Calculated properties

r2SCAN gives Cr migration by the interstitial mechanism in InGaZnO4 [P2/m] (with its cations ordered, path: the lowest for long-range travel along one line, charge +3) (remark: depends on the cell's size; a rival form or path lies close; the supercell may bias an open shell's anisotropy; not checked against measurements) a biaxial strain sensitivity of the activation energy for migration, (001) plane, tension positive of -199 meV/% and a slope of the hopping barrier versus tensile strain for uniaxial loading along [100] of -103 meV/%.
ωB97M-V//r2SCAN+rVV10 predicts that the reaction O-[C8H11O2Si]* + Hf(NMe2)4 → O-Hf(NMe2)3* + [C8H11O2Si]NMe2 (Hf(NMe2)4 = tetrakis(dimethylamido)hafnium) at a full inhibitor layer of trimethoxy(phenyl)silane (bound by SiPh(OMe)3 + H* → SiC8H11O2* + CH4O; 2.1 per nm²) on amorphous SiO2 surface with an OH density of 4.1 nm⁻² (1.45 nm² cell) (remark: not checked against measurements; one patch of a glass that a learned potential made; the slab has a lower form) has a ΔE_TS (vs. separated reactants) of 0.00 eV, a reaction barrier from the adsorbed state of 0.94 eV, a reaction energy from the separated reactants to the adsorbed products of -0.77 eV and a ΔE, separated reactants → separated products of -0.61 eV.